1. reaction Ir(EtCp)(chd)* + O* → Ir(cyclo[C(CHCH3)CHCHCHCH])(chd)* + OH* on Ir(111) precovered with 7.4 O per nm², 1.61 nm² cell, chd: 1,3-cyclohexadiene: harmonic transition-state theory on r2SCAN+rVV10//rev-vdW-DF2 (remark: the same calculation in rev-vdW-DF2 missed its lab check on clean surfaces' barriers; includes a transfer of charge that depends on the cell, and is probably overstated; an adsorbed state may be short-lived; may be too fast, as any rise to the separated fragments isn't counted) log10 of the forward rate constant in s⁻¹ (200 °C, per site at unit coverages) 3.0, log10 of the forward rate constant in s⁻¹ (300 °C, per site at unit coverages) 4.7, log10 of the forward rate constant in s⁻¹ (400 °C, per site at unit coverages) 6.0
2. amorphous HfO2 with 6.7 F per nm², surface Hf atom (bonded to 5 F and O, and to Cl of the adsorbate; 1.7 Å below the adsorbate-free surface's top heavy atom) beside reacted SiCl4 (split into Cl3Si (on O) and Cl (on Hf)), coverage 0.84 per nm²: r2SCAN ΔSCF on r2SCAN+rVV10 geometries (remark: its lab check passed, but had no case like this; one small patch, and a learned potential made the glass; the surface is metastable, as it has a lower form; its calibration, in a metal, may not carry over; other products may be lower; less sure for a transition metal in a compound) core-level Hf 4f7/2 binding energy (from the vacuum level of the adsorbate-free surface, calibrated to one measured line) 23.05 eV
3. HfZrO4 (space group Pc), C on O's site next to La on Zr's site, polar orthorhombic phase, Hf and Zr in alternate (001) planes, charge +1, on the O site with 2 Hf at 2.13 to 2.25 Å and 2 Zr at 2.13 to 2.26 Å, atom: Hf with 6 O at 2.04 to 2.18 Å and 1 C at 2.38 Å, 2.4 Å from the defect: PBEsol ΔSCF on r2SCAN geometries (remark: such values missed their lab check, which had only other elements; the frozen core may make Hf's shifts 10 to 20% too large) core-level Hf 4f binding-energy shift (relative to the perfect crystal) -0.33 eV
4. amorphous Ga-Zn oxide (Ga:Zn = 1:2), Zn atom (bonded to 4 O at 1.88 to 2.10 Å) (the lower in coupling of 2 such), defect-free, quenched sample 7: r2SCAN with semicore states (remark: such values missed their lab check; a learned potential made the glass) quadrupole coupling C_Q of ⁶⁷Zn 21.6 MHz
5. gaseous InMe3(NH3), name: amminetrimethylindium: G0W0@ωB97X-D3(BJ)//ωB97X-D3(BJ) (remark: not checked against measurements) binding energy of occupied level 2 (counted from the highest, with levels of like energy grouped) 11.0 eV, binding energy of occupied level 3 (counted from the highest, with levels of like energy grouped) 13.1 eV, binding energy of occupied level 4 (counted from the highest, with levels of like energy grouped) 13.8 eV, binding energy of occupied level 5 (counted from the highest, with levels of like energy grouped) 18.0 eV, binding energy of occupied level 6 (counted from the highest, with levels of like energy grouped) 20.8 eV, binding energy of occupied level 7 (counted from the highest, with levels of like energy grouped) 22.7 eV
6. rhombohedral LaAlO3 (space group R-3c), Li migration by the interstitial mechanism, path: the lowest for long-range travel, charge +1: hybrid DFT (HSE06) (remark: rough, as the host's stress is far from linear; depends on the cell's size; not checked against measurements) lowest principal value of the saddle's elastic dipole less the ground state's orientation average (positive if it expands the crystal) -7.9 eV, middle principal value of the saddle's elastic dipole less the ground state's orientation average (positive if it expands the crystal) -4.3 eV, highest principal value of the saddle's elastic dipole less the ground state's orientation average (positive if it expands the crystal) 20.9 eV
7. interstitial O near the interface of amorphous HfO2 on monolayer MoS2, 0.1 Å into the monolayer MoS2 from interface 1, bonded to 1 S at charge 0, bonded to 1 H + 1 Hf at charge -2: HSE06+D3(BJ) (remark: one site in one model; the defect moves or rebonds away from this site; this method missed its lab check) effective correlation energy U (charge -1) -0.83 eV
8. shorted FeCAP made of (001)-oriented Pca21 HfO₂ and (0001)-oriented, titanium-terminated TiB₂ electrodes, single-domain slab with 8 cation planes, TiB₂ in the AlB₂ structure strained to fit it, atomically abrupt interfaces, polarization measured from the cubic fluorite structure: TASK on r2SCAN+rVV10 geometries (remark: the same calculation in HSE06 missed its lab check) electron barrier (interface that the polarization points away from) 1.42 eV, electron barrier (interface that the polarization points toward) 0.82 eV, hole barrier (interface that the polarization points away from) 4.38 eV, hole barrier (interface that the polarization points toward) 4.99 eV
9. the reaction CH3CH2OH* → CH3CH2O* + H* on Rh(111) precovered with 2.5 Me-amd per nm², 1.57 nm² cell, Me-amd: N,N'-dimethylacetamidinate: rev-vdW-DF2 (remark: this method missed its lab check on clean surfaces' barriers; it binds differently on the clean surface; the clean surface's cell may differ in width) energy of the transition state less that on the clean surface, both relative to the gas -0.14 eV
10. 2H-aluminium nitride, Sc-Zr pair (Sc_Al–Zr_Al), charge 0, spin 1/2, about C1 symmetry, nucleus: Al with 4 N at 1.86 to 1.91 Å, 3.08 Å from the atom with the most spin: PBEsol on HSE06 geometries (remark: the isotropic part lacks core polarization) isotropic ²⁷Al hyperfine coupling a 7.25 MHz, axial ²⁷Al hyperfine coupling b (A∥ = a + 2b) 4.02 MHz
11. bare diamond(100), with symmetric dimers (2×1), C atom (bonded to 3 H and C) of intact adsorbed acetic acid, coverage 0.99 per nm²: r2SCAN on r2SCAN+rVV10 geometries (remark: a lower magnetic state wasn't used; at best metastable, as a reacted form is lower) Bader charge of C (ground state) 0.00 e, Bader charge of C (with the core hole, counting its charge) -1.13 e, adsorbate's gain of Bader electrons with the core hole (which overstates the charge transfer) 0.28
12. nickel monoaluminide (space group Pm3̄m), random substitution of aluminum by argon, c = 6.1/100 per lattice site, or 12% relative to Al sites only: DFT (PBEsol) (remark: the lattice partly rebuilt itself on relaxing; a cell changed shape, which a film might not allow) typical distance from Ar to the nearest Ar 2.80 Å, typical distance from Ar to the nearest Al 2.91 Å, typical distance from Ar to the nearest Ni 2.47 Å, typical distance from Al to the nearest Al 2.75 Å, typical distance from Al to the nearest Ni 2.39 Å, typical distance from Ni to the nearest Ni 2.64 Å
13. (101) surface of α-cristobalite SiO₂ with 4.9 Q³ silanols/nm², band of the umbrella of CH3 bonded to C (mixed with the bend of CH bonded to two C and O; 5 modes per cell) at the reacting site after the step O-SiMe3* + [AlMe2(OiPr)]2 → O-Al2Me3(OiPr)2* + SiMe4 (earlier: SiMe3(NMe2) binds at O-H and loses NMe2 as HNMe2), lateral cell size 1.6 nm²: r2SCAN+rVV10 (remark: such values missed their lab check in r2SCAN+rVV10; the product may have lower forms) harmonic wavenumber of the band's lowest mode 1375 cm-1, harmonic wavenumber of the band's highest mode 1405 cm-1
14. rutile SnO2 (space group P42/mnm), N on O's site, net spin 2 μB at charge +1 and 1 μB at charge 0: HISS (remark: one charge is never the lowest (negative U); this method missed its lab check) transition level above valence band (+1/0) 0.95 eV, transition level below conduction band (+1/0) 3.10 eV
15. gaseous GaF3(NHMe2), name: (dimethylamine)trifluorogallium: CCSD(T)//ωB97X-D3(BJ) (remark: not checked against measurements) vertical ionization energy 12.26 eV, adiabatic ionization energy (the cation is in loosely held pieces) 9.71 eV, adiabatic electron affinity (the anion is in loosely held pieces) 0.26 eV, anion vertical detachment energy (the anion is in loosely held pieces) 3.58 eV
16. aqueous conversion of [Zr(C6H4NO2)(OH)(H2O)5]²⁺ (dodecahedral, singlet, ligand bound by 1 carboxyl O and 1 ring N) to [Zr(C6H5NO2)(OH)2(H2O)4]²⁺ (capped octahedral, singlet, ligand bound by 1 carboxyl O, protonated at ring N), balanced by liquid water; ligand, in any protonation state: picolinate: r2SCAN-D4/SMD//B3LYP-D4 with no outer waters (remark: not checked against measurements) standard Gibbs energy change at 25 °C 8.6 kJ/mol